Computed values

tetragonal AgLaSi (I41md, tetragonal) was studied in TASK, where its calculated band gap equals 0.00 eV. Rh5Ni (P4/mmm) (-2% uniaxial strain along [001]) was studied in HSE, where its calculated band gap equals 0.00 eV. SnGeN2 (P63/mmc) was studied in SCAN, where its calculated band gap equals 0.00 eV. Within r²SCAN, CaGa2SiP4 (I-42m) is found to have a calculated band gap of 0.92 eV. rhombohedral IrNaSe2 (R-3m, rhombohedral) was studied in HSE, where its calculated band gap equals 1.76 eV. tetragonal Li2Be2PBi (P4mm, tetragonal) was studied in HLE17, where its calculated band gap equals 0.93 eV. MgAl2Se4 (R-3m) was studied in LDA, where its calculated band gap equals 0.97 eV. cubic Au3N (Pm-3m, cubic) was studied in MN15-L, where its calculated band gap equals 0.45 eV.